Simulation summary

HISS run on near-interface Ga dangling bond with three N back-bonds at SiO2 on both polar faces of Al0.25Ga0.75N, 0.6 Å into the Al0.25Ga0.75N from interface 1, the metal face, (0001), of Al0.25Ga0.75N against SiO2, total charge 0, reaction: among the atoms of Ga-H + HCl, a step that breaks Ga-O, Ga-H and Cl-H and forms Al-Cl and H-H (remark: one path at one site in one model; a more direct path may be much lower; an end point may not be fully relaxed; may include a change elsewhere in the stack; more than one step, with one saddle converged; not checked against measurements) finished: E(TS) w.r.t. isolated passivated site (q = 0) + gas-phase HCl = 0.99 eV
RPBE run on dangling bond on a Ga atom back-bonded to two As and one O, near the interface between Al2O3 and In0.5Ga0.5As(001) terminated by cations, 0.5 Å into the In0.5Ga0.5As from interface 1, the upper cation-terminated (001) face of In0.5Ga0.5As against Al2O3, total charge 0, reaction: among the atoms of Ga-H + HCl, a step that breaks Cl-H and forms In-Cl, Al-O and H-H (remark: one path at one site in one model; a more direct path may be much lower; the H2 is bound to the site; no saddle lies above both ends; not checked against measurements) finished: E(TS) w.r.t. isolated passivated site (q = 0) + gas-phase HCl = 0.79 eV
r2SCAN+rVV10 run on a Ga dangling bond (backed by three N) near the interface of SiO2 on the polar faces of GaN, 0.7 Å into the GaN from interface 1, the Ga face, (0001), of GaN against SiO2, total charge 0, reaction: among the atoms of Ga-H + HCl, a step that breaks Ga-H and O-H and forms Ga-Cl and H-H (remark: one path at one site in one model; a more direct path may be much lower; not checked against measurements) finished: E(TS) w.r.t. isolated passivated site (q = 0) + gas-phase HCl = -0.34 eV